First-principles data

Crystal & Space group & Method & Average B-site bond length (6 nearest neighbors) [Å] \\
\hline
YSc4BN6 & P2/m & r2SCAN & 2.211 \\
In4BP2Sb3 & C2 & PBEsol & 2.672 \\